Calculated properties

DFT-PBEsol gives Mg<sub>2</sub>BaP<sub>2</sub> (P-3m1) a G<sub>Hill</sub> of 39.50 GPa, a modulus of elasticity (Hill average) of 95.60 GPa, a single-crystal elastic constant C11 of 103.2 GPa, a single-crystal elastic constant C12 of 31.03 GPa and a single-crystal elastic constant C13 of 30.34 GPa.

DFT-PBEsol predicts that WC-type NbN (P-6m2) (at 1.5 GPa) has a dilatation ΔV/V of -0.441 %.

PET-OMat-S (machine-learned potential) predicts that CdBi2O6 (P-31m) has a single-crystal elastic constant C44 of 27.42 GPa, a Poisson's ratio (Voigt–Reuss–Hill average) of 0.329, a speed of sound (longitudinal, polycrystalline) of 4.178 km s⁻¹, a v<sub>t</sub> (polycrystal) of 2.109 km s⁻¹ and a θ<sub>D</sub>^el of 285.8 K.

DFT-PBEsol gives Al<sub>3</sub>InAs<sub>4</sub> (R3m) an orientationally averaged effective hole mass (harmonic average) of 0.194 m_0, a G<sub>Hill</sub> of 35.43 GPa, a modulus of elasticity (Hill average) of 90.45 GPa, a single-crystal elastic constant C11 of 121.2 GPa and a single-crystal elastic constant C12 of 43.66 GPa.